Simulation summary

At the r2SCAN with independent particles and HSE06's gap, at 589 nm level, monoclinic Sn4Hg6Na3F23 in Cm shows a birefringence Δn at 589 nm for a photon energy below the direct gap of 0.571 and a sub-direct-gap refractive index n(589 nm) of 1.83.
According to r2SCAN+rVV10 with independent particles and HSE06's gap, at 589 nm, TcO3F in P21/c has a birefringence Δn at 589 nm for a photon energy below the direct gap of 0.464 and a sub-direct-gap refractive index n(589 nm) of 2.35.
According to r2SCAN with independent particles and HSE06's gap, at 589 nm, rhombohedral Hg3B2O6 in R-3c has a birefringence Δn at 589 nm for a photon energy below the direct gap of 0.284 and a sub-direct-gap refractive index n(589 nm) of 1.99.
According to r2SCAN with independent particles and HSE06's gap, at 589 nm, Zn2Mo3O8 in P63mc has a birefringence Δn at 589 nm for a photon energy below the direct gap of 0.635 and a sub-direct-gap refractive index n(589 nm) of 2.77.